Calculated properties

- diamond cubic silicon, complex of a substitutional Zn dopant and Fe in an interstitial position, charge 0, spin 2, about Cs symmetry, nucleus: Si with 3 Si at 2.35 to 2.39 Å, 1 Zn at 2.47 Å and 1 Fe at 2.56 Å, 2.56 Å from the atom with the most spin, mean of 2 alike: r2SCAN on HSE06 geometries (remark: the isotropic part lacks core polarization) Fermi-contact hyperfine coupling a for silicon-29 -16.8 MHz, anisotropic HF interaction constant b for ²⁹Si (defined by A∥ = a + 2b) -4.45 MHz